Simulation summary

r²SCAN run on Al2ZnSe3S (P1) finished: most intense Raman peak = 141 1/cm, integrated intensity of the strongest Raman line as a percentage of the total = 33, scattering efficiency of the strongest Raman-active phonon = 490 ×10⁻⁹ per cm per sr, summed Raman efficiency ΣS_i (all peaks) = 1500 ×10⁻⁹ per cm per sr, average electronic permittivity εel = 5.41